Relaxed structures from a DFT study of the gas-phase abstraction Cu(dmap)2 + H → Cu(CH3N(CH3)CH2CH(CH2)O)(dmap) + H2; dmap: 1-dimethylamino-2-propoxide

They can include metastable forms and fragments. Learned potentials proposed many of the starting structures.

A free molecule (10 C, 1 Cu, 23 H, 2 N and 2 O atoms, singlet), relaxed in ωB97X-D3(BJ):
38
pbc="F F F"
Cu 0.812 -0.338 -0.157
C 0.234 -1.555 -1.497
H 1.15 -1.985 -1.916
H -0.34 -0.92 -2.179
C -0.539 -2.353 -0.477
H -0.159 -3.388 -0.369
O -0.187 -1.585 0.676
C -2.043 -2.435 -0.717
H -2.518 -2.943 0.15
H -2.19 -3.094 -1.59
N -2.675 -1.151 -1
C -3.022 -0.418 0.21
H -3.832 -0.919 0.785
H -2.14 -0.341 0.857
H -3.366 0.594 -0.055
C -3.835 -1.289 -1.864
H -4.648 -1.895 -1.405
H -4.246 -0.294 -2.093
H -3.548 -1.763 -2.815
C 2.952 2.856 -1.335
H 3.633 3.53 -0.789
H 2.038 3.41 -1.603
H 3.443 2.542 -2.267
C 2.592 1.626 -0.507
H 3.543 1.108 -0.245
O 1.752 0.781 -1.244
C 1.891 2.024 0.797
H 1.034 2.665 0.541
H 2.55 2.58 1.491
N 1.354 0.808 1.444
C 0.216 1.082 2.326
H -0.562 1.618 1.764
H 0.519 1.695 3.195
H -0.201 0.127 2.675
C 2.388 0.055 2.167
H 2.76 0.627 3.037
H 3.231 -0.161 1.497
H 1.96 -0.898 2.511

A free molecule (10 C, 1 Cu, 23 H, 2 N and 2 O atoms, triplet), relaxed in ωB97X-D3(BJ):
38
pbc="F F F"
Cu 0.012 0.26 -0.096
C -1.181 2.197 2.539
H -2.146 1.686 2.475
H -0.879 2.633 3.499
C -0.475 2.569 1.269
H -0.654 3.662 1.112
O -0.936 1.86 0.164
C 1.062 2.427 1.361
H 1.478 2.834 2.303
H 1.496 2.99 0.523
N 1.447 1.013 1.18
C 2.785 0.864 0.596
H 2.835 1.416 -0.352
H 3.563 1.252 1.28
H 2.958 -0.201 0.39
C 1.353 0.229 2.42
H 0.346 0.339 2.847
H 2.095 0.578 3.163
H 1.53 -0.827 2.178
C 1.099 -3.35 -1.658
H 1.741 -3.833 -0.907
H 0.527 -4.133 -2.185
H 1.751 -2.836 -2.384
C 0.182 -2.337 -0.974
H -0.467 -2.905 -0.267
O 0.921 -1.368 -0.3
C -0.729 -1.653 -2.003
H -0.093 -1.252 -2.808
H -1.464 -2.348 -2.456
N -1.411 -0.505 -1.375
C -1.869 0.487 -2.353
H -2.256 1.36 -1.812
H -2.651 0.064 -3.011
H -1.019 0.81 -2.97
C -2.527 -0.919 -0.515
H -3.331 -1.394 -1.109
H -2.921 -0.032 -0.001
H -2.173 -1.636 0.239
